Q: What does r²SCAN give for Pd6Sr2Sb [No. 12]?
A: The bare intraband plasma frequency ħω_p is 3.73 eV, the lowest of the three principal unscreened plasma energies is 3.25 eV, the Q_LSP (−ε′/ε″) at 633 nm is 0.28, the percentage of solar radiation absorbed by an opaque slab is 43 %, the daylight transmission at 10 nm thickness is 36 % and the hyperbolic window width is 0.00 eV.

Q: What does r²SCAN give for Mo2Sc2Ge2C [No. 12]?
A: The bare intraband plasma frequency ħω_p is 2.61 eV, the lowest of the three principal unscreened plasma energies is 2.34 eV, the lowest plasmon energy is 18.48 eV, the percentage of solar radiation absorbed by an opaque slab is 48 %, the daylight transmission at 10 nm thickness is 21 % and the hyperbolic window width is 0.00 eV.

Task: estimate the r²SCAN result for ordered Hf0.5Zr1.5BiP [No. 156].
Answer: bare intraband plasma frequency ħω_p 2.41 eV, lowest of the three principal unscreened plasma energies 2.22 eV, lowest plasmon energy 18.10 eV, percentage of solar radiation absorbed by an opaque slab 48 %, daylight transmission at 10 nm thickness 26 % and hyperbolic window width 0.00 eV

Task: estimate the r²SCAN result for CuPt3Ca2Ge4 [No. 115].
Answer: bare intraband plasma frequency ħω_p 4.85 eV, lowest of the three principal unscreened plasma energies 2.88 eV, lowest plasmon energy 14.18 eV, Q_LSP (−ε′/ε″) at 633 nm 0.83, percentage of solar radiation absorbed by an opaque slab 34 % and daylight transmission at 10 nm thickness 39 %

Q: What does r²SCAN give for SnPd2LaSb [No. 129]?
A: The bare intraband plasma frequency ħω_p is 4.49 eV, the lowest of the three principal unscreened plasma energies is 3.85 eV, the lowest plasmon energy is 12.70 eV, the Q_LSP (−ε′/ε″) at 633 nm is 0.02, the percentage of solar radiation absorbed by an opaque slab is 45 % and the daylight transmission at 10 nm thickness is 35 %.

Task: estimate the r²SCAN result for CoMg2La2 [No. 123].
Answer: bare intraband plasma frequency ħω_p 3.61 eV, lowest of the three principal unscreened plasma energies 3.13 eV, lowest plasmon energy 11.46 eV, Q_LSP (−ε′/ε″) at 633 nm 0.63, percentage of solar radiation absorbed by an opaque slab 37 % and daylight transmission at 10 nm thickness 36 %

Task: estimate the r²SCAN result for AlInAuCa [No. 38].
Answer: bare intraband plasma frequency ħω_p 4.46 eV, lowest of the three principal unscreened plasma energies 3.89 eV, lowest plasmon energy 12.29 eV, Q_LSP (−ε′/ε″) at 633 nm 0.04, percentage of solar radiation absorbed by an opaque slab 41 % and daylight transmission at 10 nm thickness 20 %

Q: What does r²SCAN give for Hf5TiC5 [C2/m]?
A: The bare intraband plasma frequency ħω_p is 3.36 eV, the lowest of the three principal unscreened plasma energies is 3.02 eV, the lowest plasmon energy is 21.22 eV, the percentage of solar radiation absorbed by an opaque slab is 51 %, the daylight transmission at 10 nm thickness is 27 % and the hyperbolic window width is 0.00 eV.